Formula	Case	Method	Remark	Change in electron barrier height at the top interface relative to the stoichiometric interface [eV]
ferroelectric orthorhombic (Pca2_1) Hf0.5Zr0.5O2(001) sandwiched between short-circuited Si-terminated CoSi2(001) electrodes	8 cation planes thick, ordered alloy, fluorite-type CoSi2 strained to fit the film, abrupt single-domain model, polarization counted from cubic fluorite, with 1/2 F added for each outermost cation at its top interface, polarized toward the top interface	TASK on r2SCAN+rVV10 geometries	not checked against measurements; the electrode is strained by up to 5.1%	0.00
a shorted capacitor of polar (Pca21) ZrO2 (111) between Ru(0001) electrodes	6 cation planes thick, hcp Ru strained to fit the film, abrupt single-domain model, polarization counted from cubic fluorite, with 1/2 O added for each outermost cation at its top interface, polarized toward the top interface	r2SCAN+rVV10	not checked against measurements	0.36
MFM capacitor at V = 0 (film: Pca21 ZrO2 (001), both electrodes: Mo (110))	8 cation planes thick, bcc Mo strained to fit the film, abrupt single-domain model, polarization counted from cubic fluorite, with 1/2 O removed for each outermost cation at its top interface, polarized toward the top interface	PBEsol on r2SCAN+rVV10 geometries	not checked against measurements	-0.31
MFM capacitor at V = 0 (film: Pca21 Hf0.5Zr0.5O2 (001), both electrodes: Mo (110))	8 cation planes thick, ordered alloy, bcc Mo strained to fit the film, single domain, polarization counted from cubic fluorite, with Sn in place of all the outermost cations at its top interface, polarized toward the top interface	LDA on r2SCAN+rVV10 geometries	not checked against measurements; an interface reacted	0.31
Pca2_1 Hf0.5Zr0.5O2(111) ferroelectric capacitor with Rh(111) electrodes under short-circuit boundary conditions	6 cation planes thick, ordered alloy, fcc Rh strained to fit the film, abrupt single-domain model, polarization counted from cubic fluorite, with 1/2 O removed for each outermost cation at its top interface, polarized toward the top interface	LDA on r2SCAN+rVV10 geometries	not checked against measurements	-0.26
Pca2_1 Hf0.5Zr0.5O2(111) ferroelectric capacitor with Pt(111) electrodes under short-circuit boundary conditions	6 cation planes thick, ordered alloy, fcc Pt strained to fit the film, abrupt single-domain model, polarization counted from cubic fluorite, with 1/2 O removed for each outermost cation at its top interface, polarized away from the top interface	PBEsol on r2SCAN+rVV10 geometries	not checked against measurements; an electrode reconstructed in the reference capacitor	-0.26
a shorted capacitor of wurtzite Al0.67Sc0.33N (0001) between Mo(110) electrodes	8 cation planes thick, ordered alloy with zigzag chains of the rarer cation, bcc Mo strained to fit the film, abrupt single-domain model, with 1 N removed and 1 O added for each outermost cation at its top interface, polarized toward the top interface	LDA on r2SCAN+rVV10 geometries	not checked against measurements	-0.50
short-circuited TiN(111)/HfO2(001)/TiN(111) capacitor with a polar Pca2_1 film and Ti-terminated electrodes	8 cation planes thick, rock-salt TiN strained to fit the film, abrupt single-domain model, polarization counted from cubic fluorite, with 1/2 O removed and 1/2 N added for each outermost cation at its top interface, polarized toward the top interface	PBEsol on r2SCAN+rVV10 geometries	not checked against measurements; a band edge is near the Fermi level in r2SCAN+rVV10, so carriers may spill into the film; electrons in the film probably pin an interface's barrier	-0.83
short-circuited TiN(111)/Hf0.5Zr0.5O2(001)/TiN(111) capacitor with a polar Pca2_1 film and Ti-terminated electrodes	8 cation planes thick, ordered alloy, rock-salt TiN strained to fit the film, abrupt single-domain model, polarization counted from cubic fluorite, with Y in place of all the outermost cations and 1/2 O removed for each outermost cation at its top interface, polarized away from the top interface	r2SCAN+rVV10	not checked against measurements; the film became distorted at an interface; the reference film became distorted at an interface	0.91
short-circuited RuO2(100)/Hf0.5Zr0.5O2(001)/RuO2(100) capacitor with a polar Pca2_1 film and O-terminated electrodes	8 cation planes thick, ordered alloy, rutile RuO2 strained to fit the film, abrupt single-domain model, polarization counted from cubic fluorite, with 1 O removed for each outermost cation at its top interface, polarized away from the top interface	RPBE on r2SCAN+rVV10 geometries	not checked against measurements; an electrode reconstructed; sensitive to spin; sensitive to spin in the reference capacitor; the reference film became distorted at an interface	-1.36
a shorted capacitor of polar (Pca21) Hf0.5Zr0.5O2 (001) between W(110) electrodes	8 cation planes thick, ordered alloy, bcc W strained to fit the film, abrupt single-domain model, polarization counted from cubic fluorite, with 1/2 H added for each outermost cation at its top interface, polarized toward the top interface	RPBE on r2SCAN+rVV10 geometries	not checked against measurements	-0.15
MFM capacitor at V = 0 (film: Pca21 HfO2 (001), both electrodes: W (110))	8 cation planes thick, bcc W strained to fit the film, abrupt single-domain model, polarization counted from cubic fluorite, with 1/2 O removed for each outermost cation at its top interface, polarized toward the top interface	r2SCAN+rVV10	not checked against measurements	-0.87